Mg₆PtAg₃ (P2₁/m) | r²SCAN | states at Fermi level with spin-orbit coupling: 0.28 per eV per atom
Y2AlSn (P21/m) | r²SCAN | states at Fermi level with spin-orbit coupling: 0.65 per eV per atom
Pt₃ZnB (C2/m) | r²SCAN | states at Fermi level with spin-orbit coupling: 0.29 per eV per atom | cohesive energy with spin-orbit coupling: 4.98 eV/atom
Nb₅W (Cmmm) | r²SCAN | states at Fermi level with spin-orbit coupling: 1.17 per eV per atom | cohesive energy with spin-orbit coupling: 6.56 eV/atom